Computed values

formula; space group; method; remark; bulk modulus [GPa]
Ba2MnB2O6; C2/m; PBEsol; not the ground state; 88
MgLi2SiSe3S; Cm, No. 8; PBEsol; -; 40
SrRu2O6; P-31m, No. 162; r²SCAN; -; 104
SrZn2F6; P-31m, No. 162; PBEsol; -; 73
CdPb5S6; C2/m, No. 12; HSE06; -; 54
SrPt3Si2; P6/mmm; AM05; -; 153
Ti2Co2Pd; P4/mbm, No. 127; PBEsol; -; 194
K2TiF5; Immm, No. 71; SevenNet-0 (machine-learned potential); -; 37
BaBi2O4; R-3m, No. 166; SevenNet-0+D3(BJ) (machine-learned potential); -; 47
YLu2Sc3Pd6; Immm; PBEsol; -; 115
Rb3K2CuAs2; R-3m; HISS; -; 18
Cs2Tl3Br5; C2/m, No. 12; PET-MAD-S 1.6+D3(BJ) (machine-learned potential); -; 15